Computed values

We ran r2SCAN meta-GGA on Ti3Mo2Si3B (space group P63/mcm) and found that its net spin moment is 0.00 μB per atom.
We ran HSE06 hybrid DFT on K3Cu3As2 (space group R-3m) and found that its calculated bandgap is 2.05 eV.
We ran HSE06 hybrid DFT on InCl (space group P4/nmm) and found that its calculated direct gap E_g^dir is 2.84 eV.
We ran DFT (PBEsol) on NaSbS2 (space group R-3m) and found that its D_calc is 3.87 g/cm3. In experiments on NaSbS2 (β, NaCl type, high-temperature modification, Fm-3m), the density is 3.6 g/cm³ (X-ray density).
We ran r2SCAN meta-GGA on langbeinite-type Cs2Mg2W3O12 and found that its electronic dielectric constant is 2.84, its minimum optical phonon frequency at q = 0 is 35 cm^-1 and its maximum zone-center phonon frequency with LO-TO splitting is 988 cm^-1.
When CsAlGeS4 (space group I-4) is calculated with r2SCAN+rVV10, the minimum optical phonon frequency at q = 0 is 7 cm^-1, the maximum zone-center phonon frequency with LO-TO splitting is 517 cm^-1 and the mean infrared-active phonon frequency is 7 cm^-1.
We ran vdW-DF-cx on Sr2Cu3O5 (space group Immm) and found that its net spin moment is 0.00 μB per atom.
We ran r2SCAN meta-GGA on RbI2O5F (space group Pc) and found that its electronic dielectric constant is 3.12.